Calculations on CaF10Mn2 (C2) with DFT-HSE06 yield a formation energy of -2.77 eV/atom.

With DFT-r2SCAN, we obtain for Nb25O40Sr4 (P2/m) a theoretical band gap of 0.00 eV.

Calculations on AgInMg2S4 (Pmn21) with DFT-HSE06 yield a net magnetic moment of 0.00 μB/atom.

With Meep, on r2SCAN, we obtain for In3Sc5 (P63/mcm) a wire-grid extinction ratio at 365 nm of 17.9 dB and a wire-grid transmittance at 365 nm of 64 %.

Calculations on Br2Cl3Mo (P-1) with r2SCAN+U+rVV10 with independent particles and r2SCAN+U+rVV10's gap yield a spread of the onset of absorption between polarisations of 0.14 eV and an electronic permittivity by independent particles of 8.91.

Calculations on Ag2Al2Se3Te (C2) with r2SCAN with independent particles and HSE06's gap yield a spread of the onset of absorption between polarisations of 0.32 eV, an electronic permittivity by independent particles of 6.30, a limiting solar efficiency of a film 500 nm thick of 14.6 % and an absorption coefficient at 589 nm of 0.00 per μm.

With DFT-r2SCAN, we obtain for ordered Zr0.5Ti0.5O2 (P21212) a density of 4.95 g/cm³, an energy above competing phases of 56 meV/atom and a cohesive energy of 7.10 eV/atom. In experiments on Zr0.5Ti0.5O2 (orthorhombic, Pbcn), the density is 5.15 g/cm³ (theoretical density from unit cell).

Calculations on BiK2Sn (P21/m) with DFT-r2SCAN yield a density of 4.46 g/cm³, an energy above competing phases of -19 meV/atom and a cohesive energy of 2.27 eV/atom.